Relaxed structures from a DFT study of interstitial O near the interface of amorphous Al2O3 on amorphous InGa3Zn2O8

They can include metastable forms and reference structures, such as a clean host or a free molecule. Learned potentials proposed many of the starting structures, and made any amorphous part.

A periodic cell (Al52Ga30In10O159Zn20), relaxed in r2SCAN:
271
Lattice="11 0 0 0 11 0 0 0 25.3497" pbc="T T T"
Ga 8.361 3.902 0.23
O 7.863 9.376 0.225
O 0.277 9.904 0.281
In 2.508 3.902 0.433
Zn 7.558 0.329 0.713
Zn 3.599 0.676 0.677
O 5.616 7.193 0.75
Ga 9.58 9.089 0.927
Ga 5.537 5.233 0.961
Ga 3.423 7.339 1.006
O 5.782 3.188 1.208
O 3.679 5.468 1.158
O 8.941 5.46 1.162
In 10.972 6.188 1.244
O 1.503 7.726 1.196
O 8.97 2.817 1.616
O 2.982 2.287 1.671
Zn 10.916 2.866 1.693
O 3.284 10.1 1.721
O 0.351 0.984 1.763
Zn 1.432 9.709 1.9
O 8.976 10.552 2.138
O 6.265 0.346 2.178
O 0.778 4.462 2.317
O 9.856 7.793 2.324
Ga 6.028 2.088 2.619
O 5.998 5.499 2.802
Zn 8.293 6.397 2.772
O 3.915 7.817 2.779
O 7.252 7.991 3.117
Ga 10.278 0.377 3.162
Zn 8.678 3.666 3.282
Ga 5.61 7.281 3.317
Ga 3.837 9.855 3.444
Ga 2.81 2.006 3.452
In 7.278 10.009 3.471
O 0.369 9.829 3.599
O 7.266 2.442 3.947
O 4.635 2.532 3.862
Zn 4.762 4.567 3.903
O 0.941 6.716 3.87
Ga 10.701 8.07 3.957
O 2.847 0.337 4.122
Ga 1.255 4.809 4.069
O 9.995 1.856 4.283
O 8.71 5.231 4.31
Zn 2.787 7.133 4.33
O 5.406 9.768 4.389
O 1.738 2.943 4.569
O 3.095 5.205 4.669
O 8.653 10.674 4.93
O 2.941 8.912 5.039
Zn 1.591 10.343 5.13
Ga 8.298 1.515 5.22
O 5.141 7.22 5.151
Ga 5.478 2.438 5.561
O 5.889 4.251 5.622
O 10.026 7.994 5.634
O 0.509 4.696 5.816
Zn 10.692 2.906 5.86
Ga 4.618 8.857 5.969
O 6.642 1.134 6.117
In 7.796 4.983 6.215
Zn 4.789 5.857 6.398
O 8.746 2.857 6.51
In 2.43 3.859 6.518
Zn 10.742 6.325 6.584
O 4.026 2.426 6.719
In 9.107 9.562 6.695
O 0.535 10.287 6.687
O 4.529 10.45 6.989
O 7.067 9.152 7.188
O 0.946 2.456 7.433
Ga 6.306 10.808 7.41
O 9.185 5.736 7.483
O 1.338 7.04 7.465
O 6.302 6.01 7.638
O 3.63 5.086 7.731
Zn 1.481 0.58 7.756
O 4.204 8.047 7.78
Ga 0.847 8.73 7.76
O 8.805 0.233 8.094
Ga 4.413 1.919 8.435
In 8.023 2.221 8.496
O 10.108 8.825 8.462
O 6.103 1.188 8.695
Zn 2.883 6.697 8.706
Ga 3.845 9.787 8.665
In 6.166 7.826 8.759
O 3.121 0.732 8.88
Ga 5.432 4.827 8.928
O 2.013 9.519 8.894
O 7.12 4.01 9.084
Ga 0.366 2.733 9.204
Zn 8.799 5.108 9.239
O 9.652 3.228 9.536
O 4.475 3.298 9.643
O 5.489 9.728 9.602
O 0.226 0.867 9.684
O 1.599 3.955 9.826
Ga 9.557 10.948 9.801
O 4.831 6.299 9.939
Ga 9.5 7.914 9.924
O 7.766 7.355 9.977
Zn 1.881 0.027 10.353
O 10.05 6.233 10.386
Zn 6.247 0.29 10.566
O 8.186 1.04 10.56
O 2.13 6.903 10.643
Ga 3.069 3.322 10.821
O 9.792 9.485 10.987
In 0.737 5.386 11.202
O 2.995 9.803 11.301
O 2.396 1.732 11.477
Zn 7.848 6.258 11.637
In 9.162 2.597 11.688
Ga 4.379 6.325 11.735
Ga 2.202 8.296 11.895
O 5.235 1.126 12.002
O 3.513 4.639 12.049
O 10.991 3.534 12.087
O 8.219 4.461 12.135
O 6.068 6.731 12.387
Zn 3.651 0.194 12.495
O 10.282 1.005 12.79
Ga 1.044 1.54 12.777
Ga 9.853 9.152 12.848
O 8.492 7.859 12.932
O 3.517 7.478 12.966
O 0.628 8.342 12.984
O 0.69 5.659 13.298
Ga 6.253 1.794 13.385
O 1.961 0.051 13.484
Ga 6.752 7.992 13.531
O 7.158 10.904 13.485
O 8.111 2.198 13.661
O 6.018 3.627 13.674
Zn 4.159 4.101 13.759
Al 7.836 4.104 13.828
O 6.159 9.814 13.756
Al 0.17 4.081 13.861
O 1.372 2.781 14.036
Al 0.73 7.083 14.274
O 9.735 10.013 14.465
Ga 9.447 0.939 14.58
O 9.555 4.124 14.621
O 7.489 5.635 14.783
Al 3.758 7.508 14.806
O 4.217 5.701 15.005
O 5.527 1.362 15.128
O 5.772 7.599 15.091
O 3.409 9.312 15.081
Al 2.041 10.479 15.122
O 2.12 6.833 15.275
O 10.368 7.284 15.339
Al 6.537 10.888 15.295
O 3.329 3.43 15.51
Al 5.877 5.78 15.653
Al 8.818 6.471 15.709
Al 1.527 2.518 15.809
Al 2.569 5.141 15.845
O 10.566 1.929 15.862
O 0.873 4.309 15.866
O 8.12 0.352 15.962
O 2.336 0.953 16.041
Al 9.991 8.995 15.972
O 0.733 9.655 16.035
O 8.294 8.198 16.065
Al 4.833 2.691 16.16
Al 9.855 3.579 16.382
O 5.861 4.125 16.491
O 5.812 9.813 16.48
Al 6.639 8.219 16.744
Al 4.137 9.384 16.713
O 8.162 2.878 16.969
O 9.034 5.195 16.95
O 4.13 7.67 17.014
O 6.719 6.381 17.195
Al 7.374 4.423 17.385
Al 8.059 1.219 17.501
O 2.671 5.32 17.596
O 4.399 1.961 17.669
O 2.994 10.211 17.651
O 1.643 2.583 17.762
Al 1.24 9.64 17.76
Al 2.78 1.04 17.911
Al 2.959 6.994 18.142
O 10.27 9.132 18.085
O 10.422 3.489 18.189
O 1.496 7.976 18.233
O 6.624 0.63 18.343
Al 1.292 4.356 18.33
O 9.466 0.838 18.503
Al 0.029 1.823 18.532
O 6.947 8.56 18.465
O 1.004 0.227 18.573
O 0.218 5.751 18.577
Al 7.342 6.853 18.939
Al 10.85 7.455 18.95
Al 9.561 5.079 18.951
O 7.603 4.794 19.1
O 9.09 6.887 19.088
Al 5.226 1.575 19.219
Al 9.554 10.258 19.343
Al 6.475 10.08 19.391
O 3.487 0.956 19.676
O 4.826 9.367 19.662
O 3.554 6.813 19.775
O 6.054 2.928 20.136
O 1.977 4.26 20.063
O 6.056 6.46 20.1
O 0.576 1.912 20.244
O 8.06 10.094 20.234
Al 1.093 0.164 20.472
Al 6.238 4.717 20.533
O 5.804 0.479 20.635
Al 5.001 7.846 20.647
O 2.208 9.754 20.593
O 9.882 4.715 20.674
O 0.283 7.514 20.672
Al 3.884 10.493 20.681
Al 3.032 5.509 20.819
O 10.548 10.328 20.765
Al 1.4 3.047 21.246
O 4.46 4.619 21.395
Al 6.659 1.835 21.49
Al 0.133 5.846 21.535
Al 1.825 8.163 21.534
O 6.345 8.594 21.629
O 1.889 6.258 21.929
O 3.685 8.198 21.894
Al 7.704 9.581 21.899
O 8.341 2.354 21.977
O 7.277 4.891 22.038
Al 8.965 4.225 22.147
O 1.104 0.416 22.271
O 2.776 2.462 22.257
O 0.497 3.985 22.399
O 4.008 10.938 22.492
Al 10.724 10.188 22.588
Al 4.215 3.412 22.672
O 9.194 9.067 22.721
O 9.866 6.047 22.765
O 7.196 0.107 22.861
O 5.709 2.478 22.851
Al 2.573 0.835 23.048
O 0.912 8.839 23.039
Al 8.53 1.365 23.466
Al 6.657 5.772 23.455
O 5.081 6.391 23.459
Al 4.29 7.912 23.496
Al 5.466 10.805 23.535
Al 9.324 7.483 23.552
O 10.034 0.486 23.876
O 9.322 3.782 23.947
Al 0.088 3.976 24.076
O 7.657 7.118 24.053
O 5.455 9.146 24.162
O 4.1 3.498 24.433
O 2.957 8.019 24.645
O 2.153 0.563 24.702
Al 5.759 2.606 24.773
O 6.693 4.582 24.835
Al 1.129 8.396 24.785
O 5.175 0.874 24.905
O 7.587 1.925 24.871
O 0.969 5.178 24.999
O 10.341 7.709 24.992
O 0.555 2.605 25.092
Al 6.65 8.198 25.081
Al 0.444 0.759 25.236

A periodic cell (Al52Ga30In10O159Zn20, charge +1, net moment 1 μB), relaxed in r2SCAN:
271
Lattice="11 0 0 0 11 0 0 0 25.3497" pbc="T T T"
O 7.864 9.36 0.216
Ga 8.33 3.904 0.286
O 0.297 9.905 0.292
In 2.529 3.878 0.414
Zn 7.538 0.301 0.648
Zn 3.633 0.655 0.7
O 5.589 7.171 0.665
Ga 9.587 9.088 0.933
Ga 5.539 5.22 0.95
Ga 3.439 7.323 1.019
O 8.951 5.473 1.119
O 5.826 3.183 1.191
O 3.683 5.447 1.153
O 1.52 7.722 1.217
In 10.992 6.188 1.27
O 8.995 2.819 1.629
O 3.018 2.28 1.672
Zn 10.939 2.872 1.707
O 3.301 10.077 1.729
O 0.38 0.994 1.778
Zn 1.447 9.695 1.922
O 6.269 0.337 2.143
O 8.987 10.551 2.122
O 0.784 4.466 2.332
O 9.857 7.785 2.328
Ga 6.032 2.075 2.609
O 6.003 5.499 2.785
Zn 8.296 6.378 2.758
O 3.941 7.796 2.783
O 7.25 7.986 3.064
Ga 10.284 0.376 3.156
Zn 8.705 3.613 3.328
Ga 5.626 7.269 3.35
In 7.283 10.003 3.436
Ga 2.816 1.997 3.451
Ga 3.853 9.852 3.455
O 0.367 9.826 3.605
O 4.643 2.517 3.857
Zn 4.761 4.553 3.881
O 0.937 6.714 3.884
O 7.258 2.405 3.954
Ga 10.695 8.069 3.961
O 2.848 0.329 4.122
Ga 1.267 4.806 4.082
O 9.983 1.853 4.28
O 8.704 5.217 4.295
Zn 2.785 7.133 4.318
O 5.426 9.774 4.392
O 1.752 2.94 4.57
O 3.108 5.21 4.669
O 8.634 10.661 4.926
O 2.962 8.905 5.032
Zn 1.601 10.327 5.135
Ga 8.289 1.492 5.235
O 5.184 7.22 5.171
Ga 5.476 2.427 5.563
O 5.88 4.243 5.602
O 10.003 7.981 5.628
O 0.509 4.683 5.821
Zn 10.674 2.903 5.868
Ga 4.637 8.855 5.973
O 6.648 1.154 6.184
In 7.775 4.986 6.196
Zn 4.769 5.838 6.379
O 8.738 2.858 6.501
In 2.419 3.827 6.53
Zn 10.729 6.313 6.567
O 4.029 2.412 6.73
In 9.067 9.533 6.681
O 0.533 10.269 6.686
O 4.517 10.448 6.997
O 7.031 9.13 7.19
O 0.92 2.436 7.432
Ga 6.292 10.792 7.446
O 9.158 5.753 7.465
O 1.303 7.031 7.477
O 6.28 5.99 7.633
Zn 1.469 0.57 7.744
O 3.619 5.069 7.724
O 4.181 8.039 7.764
Ga 0.822 8.725 7.77
O 8.762 0.209 8.08
Ga 4.401 1.892 8.448
In 7.969 2.185 8.464
O 10.073 8.831 8.462
Zn 2.874 6.695 8.672
Ga 3.817 9.774 8.662
O 6.072 1.145 8.756
In 6.13 7.801 8.756
O 3.088 0.724 8.887
Ga 5.401 4.807 8.909
O 1.992 9.494 8.916
O 7.086 3.979 9.069
Ga 0.328 2.703 9.206
Zn 8.782 5.042 9.184
O 9.599 3.173 9.502
O 5.444 9.691 9.616
O 0.19 0.84 9.69
O 4.456 3.28 9.651
O 1.586 3.933 9.78
Ga 9.528 10.9 9.778
O 4.798 6.284 9.921
Ga 9.443 7.88 9.889
O 7.708 7.351 10.008
Zn 1.845 0.024 10.354
O 9.986 6.193 10.356
Zn 6.218 0.204 10.641
O 8.157 0.951 10.586
O 2.109 6.915 10.608
Ga 3.041 3.32 10.81
O 9.744 9.435 10.975
In 0.726 5.401 11.104
O 2.964 9.833 11.323
O 2.391 1.74 11.511
Zn 7.86 6.146 11.581
In 9.092 2.531 11.661
Ga 4.367 6.292 11.715
O 10.943 3.525 11.937
Ga 2.2 8.298 11.862
O 3.475 4.632 12.046
O 5.274 1.055 12.143
O 8.168 4.361 12.161
O 6.067 6.544 12.398
Zn 3.611 0.217 12.515
O 10.273 1.082 12.825
Ga 1.044 1.558 12.816
Ga 9.826 9.056 12.809
O 3.531 7.488 12.927
O 6.438 9.673 12.908
O 8.539 7.691 12.956
O 0.626 8.34 12.951
O 0.622 5.651 13.219
O 1.936 0.082 13.529
Ga 6.771 7.82 13.492
Ga 6.205 1.702 13.583
Al 0.036 4.069 13.638
O 8.046 2.092 13.71
O 5.989 3.563 13.771
Zn 4.168 4.133 13.752
Al 7.785 4.056 13.866
O 6.691 10.502 13.907
O 1.262 2.874 14.054
Al 0.695 7.06 14.209
O 9.624 10.023 14.363
Ga 9.423 0.965 14.595
O 9.545 4.129 14.572
O 7.46 5.628 14.813
Al 3.718 7.513 14.767
O 4.215 5.735 14.988
O 5.793 7.675 15.074
O 3.353 9.297 15.087
O 2.078 6.803 15.211
Al 2.007 10.503 15.168
O 5.484 1.445 15.33
O 10.342 7.33 15.261
O 3.258 3.484 15.5
Al 5.842 5.836 15.686
Al 8.808 6.52 15.687
Al 1.444 2.538 15.832
O 10.544 1.951 15.888
Al 2.525 5.159 15.856
Al 9.943 9.037 15.857
O 2.294 0.995 16.048
O 0.635 9.716 16.045
O 8.183 0.413 16.053
O 0.825 4.316 16.091
O 8.304 8.239 16.096
Al 4.737 2.828 16.25
Al 6.422 0.333 16.313
Al 9.946 3.699 16.355
O 5.814 4.204 16.564
O 5.717 9.798 16.594
Al 4.05 9.327 16.738
O 8.231 3.031 16.823
Al 6.657 8.264 16.771
O 9.084 5.296 16.94
O 4.084 7.618 16.994
O 6.732 6.426 17.194
Al 7.401 4.511 17.335
Al 8.287 1.453 17.508
O 2.68 5.325 17.6
O 2.907 10.214 17.613
O 4.287 2.027 17.716
O 1.605 2.577 17.812
Al 1.145 9.649 17.791
Al 2.72 1.045 17.938
O 6.626 1.011 17.972
O 10.384 3.515 18.229
Al 2.92 6.984 18.158
O 1.477 7.986 18.242
O 10.287 9.162 18.206
Al 1.256 4.381 18.27
O 6.932 8.531 18.518
O 0.979 0.243 18.62
O 9.495 0.928 18.62
Al 0.055 1.879 18.613
O 0.219 5.785 18.605
Al 9.57 5.102 18.961
Al 7.332 6.819 18.97
Al 10.826 7.48 19.002
O 7.605 4.791 19.074
O 9.073 6.891 19.143
Al 5.242 1.581 19.178
Al 9.571 10.312 19.397
O 4.689 9.248 19.633
O 3.47 0.913 19.681
O 3.513 6.766 19.789
Al 6.422 9.725 19.767
O 1.946 4.251 20.052
O 6.029 6.408 20.118
O 6.088 2.858 20.177
O 0.568 1.909 20.317
O 8.094 10.132 20.258
O 5.873 0.397 20.419
Al 1.076 0.164 20.515
Al 6.23 4.65 20.532
Al 4.892 7.737 20.634
O 2.141 9.713 20.601
Al 3.801 10.425 20.633
O 9.889 4.732 20.681
O 0.251 7.495 20.733
Al 3.006 5.456 20.824
O 10.529 10.361 20.844
Al 1.424 3.051 21.26
O 4.452 4.572 21.367
O 6.389 8.699 21.362
Al 6.718 1.679 21.518
Al 0.138 5.816 21.564
Al 1.792 8.143 21.569
O 1.893 6.237 21.95
O 3.667 8.196 21.909
Al 7.763 9.63 21.942
O 8.387 2.364 21.952
O 7.287 4.873 22.027
Al 8.962 4.214 22.103
O 1.134 0.398 22.311
O 2.789 2.456 22.268
O 0.509 3.981 22.41
O 4.026 10.937 22.425
Al 10.737 10.212 22.646
O 7.085 0.117 22.736
Al 4.25 3.374 22.653
O 5.729 2.428 22.833
O 9.871 5.963 22.845
O 9.207 9.072 22.787
Al 2.61 0.829 23.052
O 0.908 8.83 23.073
O 5.101 6.393 23.332
Al 6.666 5.762 23.43
Al 4.273 7.882 23.505
Al 5.457 10.801 23.497
Al 8.8 1.753 23.577
Al 9.348 7.458 23.574
O 10.089 0.563 23.927
O 9.346 3.594 23.943
O 7.654 7.128 23.999
Al 0.116 3.992 24.086
O 5.492 9.116 24.063
O 4.139 3.49 24.418
O 2.201 0.56 24.712
O 2.964 8.006 24.661
Al 5.773 2.57 24.75
O 6.718 4.596 24.818
Al 1.138 8.391 24.812
O 5.187 0.839 24.895
O 7.591 1.931 24.871
O 0.979 5.193 25.011
O 10.351 7.703 25.014
O 0.617 2.626 25.106
Al 6.656 8.191 25.051
Al 0.5 0.765 25.263

A periodic cell (Al52Ga30In10O159Zn20, charge +1, net moment 1 μB), relaxed in r2SCAN:
271
Lattice="11 0 0 0 11 0 0 0 25.3497" pbc="T T T"
Ga 8.354 3.874 0.232
O 7.864 9.371 0.243
O 0.279 9.91 0.285
In 2.505 3.901 0.437
Zn 7.549 0.319 0.68
Zn 3.603 0.688 0.671
O 5.667 7.199 0.83
Ga 5.539 5.215 0.944
Ga 9.588 9.079 0.931
Ga 3.392 7.335 1.002
O 3.687 5.476 1.148
O 5.797 3.168 1.21
O 8.956 5.432 1.159
In 10.974 6.178 1.235
O 1.493 7.725 1.196
O 8.95 2.795 1.642
O 0.381 1 1.75
O 3.007 2.299 1.682
Zn 10.9 2.878 1.694
O 3.296 10.114 1.717
Zn 1.452 9.704 1.889
O 9 10.539 2.146
O 6.279 0.332 2.157
O 0.793 4.459 2.326
O 9.877 7.779 2.339
Ga 6.021 2.062 2.616
O 6.03 5.454 2.779
Zn 8.321 6.385 2.76
O 3.92 7.83 2.759
Ga 10.325 0.366 3.123
O 7.288 7.972 3.146
Ga 5.634 7.256 3.188
Zn 8.628 3.651 3.288
Ga 3.864 9.863 3.431
In 7.302 9.993 3.432
Ga 2.831 2.003 3.456
O 0.392 9.82 3.603
O 4.657 2.515 3.884
Zn 4.806 4.559 3.913
O 0.998 6.721 3.884
O 7.239 2.368 4.007
Ga 10.744 8.053 3.96
O 2.87 0.336 4.123
Ga 1.294 4.82 4.07
O 10.029 1.793 4.281
O 8.733 5.214 4.299
Zn 2.853 7.124 4.33
O 5.438 9.82 4.381
O 1.757 2.928 4.587
O 3.134 5.184 4.674
O 2.983 8.911 5.038
O 8.593 10.644 4.978
O 5.177 7.207 5.068
Zn 1.622 10.328 5.117
Ga 8.362 1.492 5.234
Ga 5.565 2.438 5.559
O 5.937 4.256 5.616
O 10.111 7.988 5.668
Zn 10.788 2.893 5.793
O 0.572 4.701 5.819
Ga 4.688 8.838 5.907
In 7.842 4.996 6.203
O 6.764 1.247 6.356
Zn 4.841 5.893 6.38
O 8.855 2.882 6.457
In 2.501 3.837 6.512
Zn 10.789 6.283 6.621
O 4.121 2.4 6.749
In 9.117 9.518 6.672
O 0.629 10.292 6.72
O 4.63 10.411 6.98
O 7.138 9.122 7.3
O 0.986 2.475 7.429
O 9.221 5.712 7.504
O 1.349 7.022 7.529
Ga 6.375 10.775 7.489
O 6.354 5.98 7.625
Zn 1.572 0.629 7.729
O 3.7 5.065 7.724
O 4.255 7.976 7.686
Ga 0.917 8.734 7.753
O 8.867 0.246 8.102
In 8.024 2.203 8.335
Ga 4.51 1.856 8.456
O 10.159 8.924 8.515
Ga 3.852 9.681 8.567
Zn 2.937 6.677 8.692
O 3.203 0.656 8.849
In 6.211 7.74 8.795
O 6.156 1.048 8.892
Ga 5.437 4.775 8.888
O 7.133 3.94 9.027
O 2.074 9.405 8.977
Ga 0.374 2.715 9.198
Zn 8.766 5.124 9.271
O 0.376 0.809 9.596
O 9.613 3.064 9.586
O 5.369 9.531 9.648
Ga 9.888 10.676 9.576
O 4.506 3.246 9.654
O 1.62 3.929 9.809
O 4.9 6.247 9.921
O 7.888 7.198 9.933
Ga 9.614 7.815 9.948
O 10.251 6.154 10.258
Zn 2.027 0.02 10.364
Zn 5.761 0.038 10.718
O 8.508 0.739 10.67
O 2.328 6.914 10.717
Ga 3.089 3.298 10.815
O 10.011 9.367 10.973
In 0.885 5.394 11.235
O 7.703 10.862 11.268
O 3.053 9.839 11.434
O 2.386 1.728 11.485
In 9.205 2.735 11.721
Ga 4.288 6.422 11.688
Zn 7.72 6.366 11.752
O 3.47 4.665 12.019
Ga 2.207 8.347 11.974
O 5.103 1.137 12.128
O 0.057 3.573 12.088
O 8.176 4.535 12.116
O 5.968 7.016 12.321
Zn 3.553 0.204 12.726
O 10.229 1.121 12.781
Ga 1.01 1.597 12.761
Ga 9.845 9.106 12.831
O 8.43 7.904 12.922
O 0.628 8.345 13.024
O 3.455 7.478 13.05
O 0.69 5.678 13.321
Ga 6.124 1.93 13.4
O 1.812 0.068 13.531
O 7.976 2.15 13.536
Ga 6.658 8.299 13.5
O 5.958 3.745 13.655
Al 7.798 4.145 13.812
Zn 4.07 4.191 13.763
O 6.464 10.095 13.751
Al 0.18 4.102 13.896
O 1.388 2.799 14.039
Al 0.714 7.093 14.31
O 9.698 10.056 14.402
Ga 9.422 0.971 14.558
O 9.513 4.026 14.555
O 7.485 5.661 14.762
Al 3.731 7.54 14.864
O 4.186 5.737 15.033
O 5.498 1.42 15.118
O 5.757 7.654 15.078
O 3.351 9.361 15.096
Al 1.961 10.504 15.168
O 2.08 6.86 15.339
O 10.308 7.32 15.312
Al 6.444 10.893 15.299
O 3.293 3.469 15.525
Al 5.87 5.826 15.613
Al 8.747 6.542 15.735
O 10.543 1.929 15.85
Al 1.503 2.535 15.816
O 0.815 4.328 15.827
O 8.052 0.411 15.876
Al 2.531 5.168 15.869
Al 9.94 9.037 15.915
O 2.318 0.978 16.055
O 8.267 8.277 16.083
O 0.651 9.693 16.066
Al 4.796 2.745 16.182
Al 9.829 3.59 16.363
O 5.843 4.165 16.474
O 5.739 9.851 16.508
Al 6.595 8.263 16.729
Al 4.072 9.413 16.738
O 8.136 2.895 16.936
O 9.023 5.21 16.904
O 4.085 7.691 17
O 6.735 6.418 17.155
Al 7.363 4.446 17.358
Al 8.03 1.234 17.461
O 2.633 5.325 17.614
O 4.368 1.984 17.673
O 2.924 10.225 17.673
O 1.606 2.611 17.763
Al 1.165 9.651 17.8
Al 2.741 1.058 17.927
Al 2.923 7.005 18.144
O 10.38 3.502 18.183
O 1.464 7.982 18.238
O 10.262 9.15 18.155
O 6.603 0.651 18.322
Al 1.273 4.366 18.375
O 9.427 0.845 18.478
Al 10.986 1.843 18.545
O 6.908 8.581 18.455
O 0.966 0.26 18.59
O 0.196 5.756 18.605
Al 7.321 6.878 18.919
Al 9.536 5.086 18.956
Al 10.82 7.469 18.966
O 7.584 4.809 19.075
O 9.065 6.894 19.07
Al 5.205 1.598 19.218
Al 6.452 10.107 19.379
Al 9.524 10.284 19.364
O 3.465 0.974 19.681
O 4.806 9.388 19.666
O 3.539 6.826 19.77
O 6.031 2.954 20.134
O 1.979 4.266 20.081
O 6.042 6.478 20.086
O 8.027 10.095 20.237
O 0.547 1.941 20.254
Al 1.064 0.19 20.485
Al 6.226 4.739 20.527
O 5.795 0.504 20.622
Al 4.984 7.862 20.641
O 2.178 9.769 20.598
O 9.857 4.727 20.679
O 0.251 7.529 20.689
Al 3.853 10.506 20.679
Al 3.023 5.53 20.829
O 10.51 10.376 20.79
Al 1.394 3.056 21.26
O 4.455 4.654 21.417
Al 6.644 1.857 21.481
Al 0.114 5.854 21.539
Al 1.801 8.173 21.538
O 6.315 8.594 21.653
O 1.87 6.274 21.929
O 3.668 8.194 21.896
Al 7.685 9.579 21.903
O 8.327 2.364 21.97
O 7.262 4.907 22.036
Al 8.949 4.233 22.151
O 1.096 0.437 22.281
O 2.776 2.475 22.264
O 0.489 4.002 22.401
O 4.001 10.939 22.489
Al 10.707 10.202 22.599
Al 4.211 3.429 22.679
O 9.179 9.07 22.726
O 9.855 6.046 22.78
O 7.188 0.107 22.865
O 5.703 2.491 22.851
Al 2.574 0.846 23.049
O 0.898 8.855 23.044
Al 8.524 1.372 23.455
Al 6.651 5.778 23.462
O 5.077 6.405 23.536
Al 4.283 7.926 23.497
Al 5.461 10.799 23.532
Al 9.315 7.488 23.555
O 10.026 0.493 23.883
O 9.315 3.775 23.948
Al 0.08 3.989 24.076
O 7.652 7.119 24.064
O 5.447 9.149 24.185
O 4.102 3.502 24.444
O 2.949 8.033 24.648
O 2.156 0.58 24.704
Al 5.757 2.604 24.767
O 6.692 4.576 24.834
Al 1.12 8.405 24.782
O 5.179 0.874 24.899
O 7.59 1.931 24.868
O 0.976 5.184 24.998
O 10.334 7.713 24.997
O 0.546 2.619 25.097
Al 6.647 8.194 25.093
Al 0.446 0.77 25.228
